Simulation summary

crystal; space group; case; theory; result
Cd2Zn4S3Te3; Cm; mercury dopant on a cadmium site (HgCd) (next to 2 S and 2 Te), 1 in 6; DFT (PBEsol); "calculated widest gap near the Fermi level 0.398 eV; calculated gap between filled and empty levels 0.398 eV"
B2 TaMo; -; -; WC; "density of states within about 0.4 eV of the Fermi level 0.672 states/eV per atom; Drude plasma energy (mean over directions) 8.200 eV; resistivity times mean free path, ρλ (mean over directions) 6.622 10⁻¹⁶ Ω m²"
NbMoSe2Te2; P-6m2; neutral tellurium-on-selenium antisite (TeSe), 24-atom cell, from the pure elements; rev-vdW-DF2; formation energy 0.7 eV
ordered Sc0.75Al0.25N; R-3m; neutral vacant scandium site (VSc) (site 1 of 2), 32-atom cell; r2SCAN meta-GGA; "mean outward shift of the defect site's first shell of neighbours 0.111 Å; largest shift of a host atom 0.112 Å"